Relaxed structures from a DFT study of Zn on Ir's site at the 1/2⟨110⟩ 60° dislocation in Ir (Fm-3m)

They can include metastable forms and reference structures, such as a clean host or a free molecule. Learned potentials proposed many of the starting structures, and made any amorphous part.

The defect in the dipole's cell (Ir629Zn), relaxed in PBEsol with the first 417 atoms held:
630
Lattice="41.2196 0 -0.6772 1.2199 26.5685 0.7014 0 0 8.1259" pbc="T T T"
Ir 34.02 0.874 -0.262
Ir 29.19 1.041 -0.292
Ir 24.336 1.26 -0.314
Ir 38.848 0.854 -0.192
Ir 35.643 3.057 -0.193
Ir 30.854 3.17 -0.224
Ir 26.027 3.374 -0.24
Ir 32.51 5.323 -0.163
Ir 27.737 5.492 -0.171
Ir 22.82 5.698 -0.175
Ir 40.429 3.069 -0.131
Ir 37.247 5.254 -0.142
Ir 24.94 7.872 -0.109
Ir 20.484 8.04 -0.073
Ir 26.536 10.019 -0.053
Ir 16.011 7.983 0.024
Ir 21.998 10.23 -0.01
Ir 23.564 12.403 0.025
Ir 17.475 10.246 0.074
Ir 19.005 12.484 0.07
Ir 15.953 14.682 0.139
Ir 20.551 14.695 0.09
Ir 22.118 16.889 0.12
Ir 12.946 10.178 0.213
Ir 14.444 12.432 0.158
Ir 11.351 14.57 0.23
Ir 23.715 19.074 0.159
Ir 25.382 21.24 0.206
Ir 11.497 7.925 0.259
Ir 9.859 12.287 0.304
Ir 27.056 23.379 0.269
Ir 28.732 25.497 0.338
Ir 23.893 25.694 0.313
Ir 8.376 9.992 0.387
Ir 5.27 12.09 0.448
Ir 6.76 14.384 0.36
Ir 2.274 7.549 0.544
Ir 6.922 7.704 0.468
Ir 3.773 9.811 0.503
Ir 2.463 0.949 0.604
Ir 3.997 3.19 0.607
Ir 0.762 5.301 0.563
Ir 5.506 5.436 0.586
Ir 7.292 1.122 0.678
Ir 8.803 3.365 0.669
Ir 10.305 5.602 0.677
Ir 12.145 1.304 0.775
Ir 17.028 1.386 0.948
Ir 13.699 3.519 0.879
Ir 21.9 1.357 1.022
Ir 18.641 3.585 1.041
Ir 36.431 0.846 1.119
Ir 31.609 0.943 1.074
Ir 26.766 1.15 1.052
Ir 33.252 3.097 1.143
Ir 28.447 3.265 1.122
Ir 23.597 3.489 1.104
Ir 15.245 5.711 1.092
Ir 38.034 3.048 1.187
Ir 34.88 5.274 1.2
Ir 39.614 5.263 1.228
Ir 30.131 5.398 1.186
Ir 25.317 5.599 1.183
Ir 20.22 5.746 1.175
Ir 27.206 7.746 1.238
Ir 18.258 8.008 1.315
Ir 22.705 7.995 1.259
Ir 24.265 10.141 1.319
Ir 2.131 25.277 1.271
Ir 19.733 10.259 1.379
Ir 21.284 12.469 1.398
Ir 22.851 14.649 1.43
Ir 5.482 23.209 1.39
Ir 6.988 25.452 1.382
Ir 13.752 7.978 1.495
Ir 15.216 10.219 1.49
Ir 16.726 12.467 1.462
Ir 13.652 14.636 1.533
Ir 18.251 14.704 1.465
Ir 24.428 16.827 1.468
Ir 15.171 16.891 1.512
Ir 19.802 16.921 1.481
Ir 12.038 19.034 1.535
Ir 16.707 19.131 1.51
Ir 21.382 19.122 1.511
Ir 8.789 21.141 1.481
Ir 13.537 21.285 1.504
Ir 18.272 21.353 1.531
Ir 10.291 23.387 1.456
Ir 15.081 23.522 1.514
Ir 11.82 25.629 1.454
Ir 12.154 12.372 1.579
Ir 9.054 14.484 1.645
Ir 10.546 16.768 1.584
Ir 7.398 18.868 1.626
Ir 23.007 21.306 1.554
Ir 24.653 23.467 1.613
Ir 19.867 23.557 1.579
Ir 16.652 25.742 1.564
Ir 21.483 25.749 1.647
Ir 9.222 7.81 1.74
Ir 10.664 10.097 1.656
Ir 7.565 12.187 1.735
Ir 5.95 16.577 1.71
Ir 26.309 25.604 1.682
Ir 6.079 9.893 1.807
Ir 0.049 0.886 1.904
Ir 1.602 3.119 1.934
Ir 3.131 5.362 1.928
Ir 4.603 7.618 1.871
Ir 4.875 1.031 1.997
Ir 6.399 3.274 1.99
Ir 7.892 5.521 1.958
Ir 9.719 1.218 2.072
Ir 11.224 3.461 2.081
Ir 14.583 1.353 2.225
Ir 19.468 1.397 2.347
Ir 16.165 3.555 2.34
Ir 12.782 5.647 2.277
Ir 34.02 0.874 2.447
Ir 29.19 1.041 2.416
Ir 24.336 1.26 2.395
Ir 21.138 3.581 2.435
Ir 38.848 0.854 2.517
Ir 35.643 3.057 2.515
Ir 30.854 3.17 2.485
Ir 26.027 3.374 2.469
Ir 32.51 5.323 2.546
Ir 27.737 5.492 2.538
Ir 17.706 5.741 2.507
Ir 22.82 5.698 2.534
Ir 40.429 3.069 2.577
Ir 37.247 5.254 2.567
Ir 24.94 7.872 2.6
Ir 20.484 8.04 2.636
Ir 16.011 7.983 2.732
Ir 26.536 10.019 2.656
Ir 21.998 10.23 2.698
Ir 23.564 12.403 2.733
Ir 4.559 25.355 2.693
Ir 17.475 10.246 2.783
Ir 19.005 12.484 2.778
Ir 15.953 14.682 2.848
Ir 20.551 14.695 2.799
Ir 17.486 16.921 2.847
Ir 22.118 16.889 2.828
Ir 6.395 21.055 2.807
Ir 11.166 21.22 2.848
Ir 7.888 23.301 2.78
Ir 12.688 23.464 2.837
Ir 9.407 25.544 2.772
Ir 12.946 10.178 2.922
Ir 14.444 12.432 2.867
Ir 11.351 14.57 2.938
Ir 12.857 16.839 2.896
Ir 9.711 18.96 2.923
Ir 14.371 19.093 2.871
Ir 19.045 19.142 2.863
Ir 23.715 19.074 2.867
Ir 25.382 21.24 2.915
Ir 15.905 21.333 2.87
Ir 20.639 21.343 2.898
Ir 17.475 23.554 2.904
Ir 14.233 25.7 2.857
Ir 11.497 7.925 2.968
Ir 9.859 12.287 3.013
Ir 8.244 16.68 2.993
Ir 27.056 23.379 2.977
Ir 22.258 23.529 2.953
Ir 28.732 25.497 3.046
Ir 23.893 25.694 3.022
Ir 19.07 25.762 2.969
Ir 8.376 9.992 3.096
Ir 6.76 14.384 3.069
Ir 6.922 7.704 3.177
Ir 3.773 9.811 3.212
Ir 5.27 12.09 3.156
Ir 2.463 0.949 3.312
Ir 3.997 3.19 3.316
Ir 0.762 5.301 3.272
Ir 5.506 5.436 3.295
Ir 2.274 7.549 3.253
Ir 7.292 1.122 3.386
Ir 8.803 3.365 3.377
Ir 10.305 5.602 3.386
Ir 12.145 1.304 3.484
Ir 13.699 3.519 3.587
Ir 17.028 1.386 3.657
Ir 21.9 1.357 3.731
Ir 18.641 3.585 3.749
Ir 36.431 0.846 3.828
Ir 31.609 0.943 3.783
Ir 26.766 1.15 3.761
Ir 28.447 3.265 3.831
Ir 23.597 3.489 3.813
Ir 15.245 5.711 3.801
Ir 38.034 3.048 3.895
Ir 33.252 3.097 3.852
Ir 34.88 5.274 3.908
Ir 39.614 5.263 3.937
Ir 30.131 5.398 3.894
Ir 25.317 5.599 3.892
Ir 20.22 5.746 3.883
Ir 27.206 7.746 3.947
Ir 18.258 8.008 4.023
Ir 22.705 7.995 3.968
Ir 24.265 10.141 4.028
Ir 2.131 25.277 3.98
Ir 19.733 10.259 4.088
Ir 21.284 12.469 4.106
Ir 22.851 14.649 4.139
Ir 5.482 23.209 4.098
Ir 6.988 25.452 4.091
Ir 13.752 7.978 4.203
Ir 15.216 10.219 4.199
Ir 16.726 12.467 4.17
Ir 13.652 14.636 4.241
Ir 18.251 14.704 4.174
Ir 24.428 16.827 4.177
Ir 15.171 16.891 4.221
Ir 19.802 16.921 4.19
Ir 12.038 19.034 4.244
Ir 16.707 19.132 4.218
Ir 21.382 19.122 4.219
Ir 8.789 21.141 4.19
Ir 13.537 21.285 4.213
Ir 18.272 21.353 4.239
Ir 10.291 23.387 4.164
Ir 15.081 23.522 4.222
Ir 11.82 25.629 4.163
Ir 12.154 12.372 4.288
Ir 10.546 16.768 4.292
Ir 7.398 18.868 4.335
Ir 23.007 21.306 4.263
Ir 24.653 23.467 4.322
Ir 19.867 23.557 4.287
Ir 16.652 25.742 4.273
Ir 9.222 7.81 4.449
Ir 10.664 10.097 4.365
Ir 7.565 12.187 4.444
Ir 9.054 14.484 4.353
Ir 5.95 16.577 4.419
Ir 26.309 25.604 4.39
Ir 21.483 25.749 4.355
Ir 6.079 9.893 4.516
Ir 0.049 0.886 4.613
Ir 1.602 3.119 4.642
Ir 3.131 5.362 4.637
Ir 4.603 7.618 4.579
Ir 4.875 1.031 4.705
Ir 6.399 3.274 4.699
Ir 7.892 5.521 4.667
Ir 9.719 1.218 4.78
Ir 11.224 3.461 4.79
Ir 14.583 1.353 4.933
Ir 16.165 3.555 5.048
Ir 12.782 5.647 4.985
Ir 29.19 1.041 5.125
Ir 24.336 1.26 5.103
Ir 19.468 1.397 5.056
Ir 21.138 3.581 5.144
Ir 34.02 0.874 5.156
Ir 38.848 0.854 5.226
Ir 35.643 3.057 5.224
Ir 30.854 3.17 5.194
Ir 26.027 3.374 5.178
Ir 27.737 5.492 5.246
Ir 17.706 5.741 5.216
Ir 22.82 5.698 5.243
Ir 40.429 3.069 5.286
Ir 32.51 5.323 5.254
Ir 37.247 5.254 5.275
Ir 24.94 7.872 5.308
Ir 20.484 8.04 5.344
Ir 16.011 7.983 5.441
Ir 26.536 10.019 5.365
Ir 21.998 10.23 5.407
Ir 23.564 12.403 5.442
Ir 4.559 25.355 5.402
Ir 17.475 10.246 5.492
Ir 19.005 12.484 5.487
Ir 20.551 14.695 5.508
Ir 22.118 16.889 5.537
Ir 6.395 21.055 5.516
Ir 7.888 23.301 5.489
Ir 12.688 23.464 5.546
Ir 9.407 25.544 5.481
Ir 12.946 10.178 5.63
Ir 14.444 12.432 5.576
Ir 11.351 14.57 5.647
Ir 15.953 14.682 5.556
Ir 12.857 16.839 5.605
Ir 17.486 16.921 5.556
Ir 9.711 18.96 5.631
Ir 14.371 19.093 5.58
Ir 19.045 19.142 5.572
Ir 23.715 19.074 5.576
Ir 11.166 21.22 5.557
Ir 25.382 21.24 5.623
Ir 15.905 21.333 5.579
Ir 20.639 21.343 5.607
Ir 17.475 23.554 5.613
Ir 14.233 25.7 5.565
Ir 11.497 7.925 5.676
Ir 9.859 12.287 5.722
Ir 8.244 16.68 5.702
Ir 27.056 23.379 5.686
Ir 22.258 23.529 5.662
Ir 23.893 25.694 5.73
Ir 19.07 25.762 5.678
Ir 8.376 9.992 5.804
Ir 6.76 14.384 5.778
Ir 28.732 25.497 5.755
Ir 6.922 7.704 5.885
Ir 3.773 9.811 5.921
Ir 5.27 12.09 5.865
Ir 2.463 0.949 6.021
Ir 3.997 3.19 6.024
Ir 0.762 5.301 5.981
Ir 5.506 5.436 6.003
Ir 2.274 7.549 5.961
Ir 7.292 1.122 6.095
Ir 8.803 3.365 6.086
Ir 10.305 5.602 6.094
Ir 12.145 1.304 6.192
Ir 13.699 3.519 6.296
Ir 17.028 1.386 6.366
Ir 21.9 1.357 6.439
Ir 36.431 0.846 6.537
Ir 31.609 0.943 6.492
Ir 26.766 1.15 6.47
Ir 28.447 3.265 6.539
Ir 23.597 3.489 6.521
Ir 18.641 3.585 6.458
Ir 15.245 5.711 6.509
Ir 38.034 3.048 6.604
Ir 33.252 3.097 6.561
Ir 34.88 5.274 6.617
Ir 39.614 5.263 6.645
Ir 30.131 5.398 6.603
Ir 25.317 5.599 6.6
Ir 20.22 5.746 6.592
Ir 27.206 7.746 6.655
Ir 18.258 8.008 6.732
Ir 22.705 7.995 6.677
Ir 24.265 10.141 6.737
Ir 2.131 25.277 6.689
Ir 19.733 10.259 6.796
Ir 21.284 12.469 6.815
Ir 22.851 14.649 6.848
Ir 5.482 23.209 6.807
Ir 6.988 25.452 6.799
Ir 13.752 7.978 6.912
Ir 15.216 10.219 6.908
Ir 16.726 12.467 6.879
Ir 18.251 14.704 6.882
Ir 24.428 16.827 6.886
Ir 15.171 16.891 6.929
Ir 19.802 16.921 6.899
Ir 16.707 19.132 6.927
Ir 21.382 19.122 6.928
Ir 8.789 21.141 6.899
Ir 13.537 21.285 6.922
Ir 18.272 21.353 6.948
Ir 10.291 23.387 6.873
Ir 15.081 23.522 6.931
Ir 11.82 25.629 6.871
Ir 12.154 12.372 6.997
Ir 13.652 14.636 6.95
Ir 10.546 16.768 7.001
Ir 7.398 18.868 7.043
Ir 12.038 19.034 6.952
Ir 23.007 21.306 6.971
Ir 24.653 23.467 7.03
Ir 19.867 23.557 6.996
Ir 16.652 25.742 6.982
Ir 10.664 10.097 7.074
Ir 9.054 14.484 7.062
Ir 5.95 16.577 7.128
Ir 26.309 25.604 7.099
Ir 21.483 25.749 7.064
Ir 9.222 7.81 7.158
Ir 6.079 9.893 7.224
Ir 7.565 12.187 7.153
Ir 0.049 0.886 7.322
Ir 3.131 5.362 7.346
Ir 4.603 7.618 7.288
Ir 4.875 1.031 7.414
Ir 1.602 3.119 7.351
Ir 6.399 3.274 7.407
Ir 7.892 5.521 7.376
Ir 9.719 1.218 7.489
Ir 11.224 3.461 7.498
Ir 14.583 1.353 7.642
Ir 12.782 5.647 7.694
Ir 19.468 1.397 7.765
Ir 16.165 3.555 7.757
Ir 21.138 3.581 7.852
Ir 17.706 5.741 7.925
Ir 4.559 25.355 8.11
Ir 6.395 21.055 8.225
Ir 7.888 23.301 8.198
Ir 9.407 25.544 8.19
Ir 12.857 16.839 8.313
Ir 17.486 16.921 8.265
Ir 9.711 18.96 8.34
Ir 14.371 19.093 8.289
Ir 19.045 19.142 8.28
Ir 11.166 21.22 8.266
Ir 15.905 21.333 8.287
Ir 20.639 21.343 8.316
Ir 12.688 23.464 8.254
Ir 17.475 23.554 8.321
Ir 14.233 25.7 8.274
Ir 8.244 16.68 8.411
Ir 22.258 23.529 8.371
Ir 19.07 25.762 8.387
Ir 34.147 7.499 -0.119
Ir 38.822 7.468 -0.116
Ir 29.502 7.641 -0.119
Ir 35.733 9.695 -0.086
Ir 40.366 9.703 -0.112
Ir 31.117 9.817 -0.073
Ir 37.29 11.902 -0.066
Ir 38.812 14.141 -0.054
Ir 40.332 16.382 -0.074
Ir 41.802 18.628 -0.055
Ir 32.692 11.979 -0.033
Ir 28.118 12.183 -0.007
Ir 34.267 14.147 0
Ir 29.712 14.351 0.036
Zn 35.82 16.337 0.027
Ir 25.146 14.571 0.064
Ir 31.295 16.506 0.082
Ir 26.73 16.74 0.108
Ir 32.873 18.64 0.14
Ir 37.3 18.599 0.093
Ir 28.344 18.902 0.158
Ir 35.239 20.869 0.218
Ir 30.178 21.048 0.212
Ir 40.237 20.885 0.267
Ir 36.836 23.018 0.34
Ir 31.898 23.158 0.287
Ir 3.662 16.477 0.446
Ir 38.464 25.214 0.426
Ir 33.594 25.282 0.365
Ir 2.169 14.211 0.516
Ir 41.78 23.075 0.463
Ir 0.67 11.953 0.552
Ir 36.484 7.469 1.238
Ir 41.159 7.497 1.234
Ir 31.818 7.558 1.234
Ir 33.42 9.733 1.276
Ir 38.051 9.679 1.257
Ir 28.819 9.904 1.288
Ir 34.992 11.922 1.307
Ir 39.589 11.915 1.263
Ir 30.401 12.074 1.335
Ir 36.541 14.121 1.329
Ir 41.099 14.161 1.254
Ir 38.063 16.359 1.325
Ir 3.972 20.985 1.345
Ir 25.841 12.3 1.363
Ir 31.989 14.24 1.373
Ir 27.432 14.466 1.405
Ir 33.567 16.407 1.415
Ir 39.547 18.622 1.396
Ir 29.015 16.632 1.452
Ir 35.084 18.593 1.493
Ir 30.623 18.785 1.507
Ir 26.038 19 1.514
Ir 32.641 20.935 1.568
Ir 37.773 20.859 1.591
Ir 27.769 21.151 1.565
Ir 29.471 23.273 1.631
Ir 39.317 23.041 1.739
Ir 34.339 23.054 1.659
Ir 36.028 25.218 1.744
Ir 31.159 25.386 1.704
Ir 4.465 14.287 1.794
Ir 40.908 25.242 1.844
Ir 1.461 9.747 1.895
Ir 2.971 12.012 1.86
Ir 1.384 16.411 1.885
Ir 2.837 18.654 1.852
Ir 1.474 20.936 2.418
Ir 34.148 7.499 2.59
Ir 38.822 7.468 2.594
Ir 29.502 7.641 2.589
Ir 35.733 9.689 2.622
Ir 40.367 9.702 2.597
Ir 31.114 9.81 2.637
Ir 37.293 11.898 2.64
Ir 40.335 16.378 2.625
Ir 32.694 11.984 2.675
Ir 28.118 12.182 2.702
Ir 38.817 14.137 2.654
Ir 34.269 14.163 2.705
Ir 29.71 14.349 2.744
Ir 35.819 16.356 2.741
Ir 41.804 18.63 2.652
Ir 3.045 23.114 2.667
Ir 25.147 14.571 2.773
Ir 31.291 16.509 2.787
Ir 26.73 16.741 2.817
Ir 37.308 18.564 2.787
Ir 32.859 18.646 2.858
Ir 28.343 18.903 2.867
Ir 35.223 20.884 2.933
Ir 30.178 21.048 2.92
Ir 40.236 20.881 2.979
Ir 36.835 23.018 3.05
Ir 31.898 23.159 2.996
Ir 5.105 18.754 3.079
Ir 38.463 25.214 3.135
Ir 33.594 25.282 3.073
Ir 2.17 14.212 3.224
Ir 3.661 16.476 3.155
Ir 41.777 23.073 3.171
Ir 0.67 11.953 3.26
Ir 36.484 7.468 3.946
Ir 41.159 7.497 3.943
Ir 31.818 7.558 3.943
Ir 33.42 9.737 3.984
Ir 38.047 9.696 3.966
Ir 28.818 9.905 3.998
Ir 34.993 11.926 4.015
Ir 39.593 11.915 3.971
Ir 30.402 12.075 4.043
Ir 36.546 14.127 4.04
Ir 41.102 14.157 3.961
Ir 38.082 16.351 4.044
Ir 25.842 12.3 4.071
Ir 31.988 14.241 4.084
Ir 27.432 14.468 4.115
Ir 33.559 16.41 4.125
Ir 39.546 18.615 4.105
Ir 3.973 20.983 4.055
Ir 29.033 16.63 4.16
Ir 35.087 18.581 4.187
Ir 30.619 18.787 4.219
Ir 26.039 19.001 4.222
Ir 32.644 20.942 4.276
Ir 37.764 20.851 4.292
Ir 27.771 21.152 4.274
Ir 29.471 23.274 4.34
Ir 39.313 23.039 4.447
Ir 34.349 23.05 4.367
Ir 31.16 25.386 4.412
Ir 4.464 14.287 4.503
Ir 36.027 25.218 4.454
Ir 1.461 9.748 4.603
Ir 2.971 12.011 4.568
Ir 1.366 16.412 4.597
Ir 2.837 18.65 4.559
Ir 40.906 25.24 4.553
Ir 1.476 20.936 5.126
Ir 34.148 7.499 5.298
Ir 38.821 7.469 5.3
Ir 29.502 7.641 5.297
Ir 35.733 9.689 5.332
Ir 40.366 9.702 5.305
Ir 31.114 9.809 5.343
Ir 37.294 11.893 5.348
Ir 40.339 16.377 5.344
Ir 32.693 11.984 5.386
Ir 28.118 12.183 5.411
Ir 38.822 14.133 5.359
Ir 34.269 14.164 5.425
Ir 35.827 16.35 5.438
Ir 41.802 18.631 5.364
Ir 3.047 23.114 5.375
Ir 29.71 14.349 5.455
Ir 25.147 14.571 5.481
Ir 31.293 16.51 5.507
Ir 26.73 16.74 5.524
Ir 37.305 18.57 5.519
Ir 32.869 18.646 5.558
Ir 28.342 18.902 5.577
Ir 35.197 20.875 5.649
Ir 30.178 21.047 5.629
Ir 40.236 20.882 5.687
Ir 31.898 23.159 5.704
Ir 5.104 18.754 5.787
Ir 36.826 23.01 5.755
Ir 38.458 25.212 5.843
Ir 33.594 25.282 5.784
Ir 2.17 14.211 5.933
Ir 3.66 16.476 5.861
Ir 41.779 23.073 5.88
Ir 0.67 11.953 5.97
Ir 36.483 7.468 6.655
Ir 41.158 7.497 6.651
Ir 31.817 7.557 6.651
Ir 33.42 9.734 6.691
Ir 38.051 9.679 6.676
Ir 28.819 9.905 6.707
Ir 34.992 11.923 6.725
Ir 39.589 11.915 6.682
Ir 36.548 14.104 6.736
Ir 41.099 14.161 6.672
Ir 30.4 12.074 6.75
Ir 25.841 12.3 6.78
Ir 31.989 14.241 6.794
Ir 27.432 14.466 6.823
Ir 33.571 16.402 6.841
Ir 38.071 16.351 6.755
Ir 39.544 18.618 6.816
Ir 3.973 20.984 6.763
Ir 29.015 16.632 6.87
Ir 35.102 18.57 6.908
Ir 30.624 18.785 6.925
Ir 26.037 19 6.931
Ir 32.638 20.935 6.985
Ir 37.773 20.865 6.996
Ir 27.77 21.152 6.982
Ir 29.472 23.274 7.049
Ir 34.337 23.052 7.08
Ir 31.159 25.386 7.121
Ir 4.464 14.287 7.211
Ir 39.319 23.043 7.156
Ir 36.026 25.217 7.162
Ir 1.461 9.747 7.311
Ir 2.971 12.012 7.277
Ir 1.384 16.411 7.304
Ir 2.838 18.653 7.267
Ir 40.908 25.242 7.261
Ir 1.477 20.935 7.835
Ir 3.046 23.114 8.083
Ir 5.105 18.754 8.496
